Au2Rb2Cs6O (#12) / DFT-r2SCAN / electric field gradient (EFG) V_zz at rubidium nuclei 2.40 ×10²¹ V/m² / electric field gradient asymmetry η at the rubidium nucleus 0.01 / size of the Rb NMR quadrupolar coupling C_Q 7.76 MHz / position of the highest-frequency peak in the rubidium NQR spectrum 3.88 MHz / electric field gradient (EFG) V_zz at oxygen nuclei -0.21 ×10²¹ V/m² / electric field gradient asymmetry η at the oxygen nucleus 0.43
silver lead pyrophosphate (#2) / DFT-r2SCAN / elastic stiffness C24 8.4 GPa / elastic stiffness C25 -6.2 GPa / elastic stiffness C26 -9.0 GPa / elastic stiffness C34 8.9 GPa / elastic stiffness C35 1.3 GPa / elastic stiffness C36 8.5 GPa
BiNaKRb (#186) / r2SCAN+rVV10 shifted to the HSE06 gap / RI (long-wavelength limit) 2.84 / electronic contribution to the dielectric constant 8.05 / refractive index at 589 nm 3.44 / Δn(λ → ∞) 0.182 / Δn at 589 nm 0.166 / direct absorption edge (α = 1 μm⁻¹) 0.61 eV
Ir2Ni3 (#166) / DFT-r2SCAN / saturation magnetic polarisation J_s 0.67 T / spin polarization at the Fermi level -36 %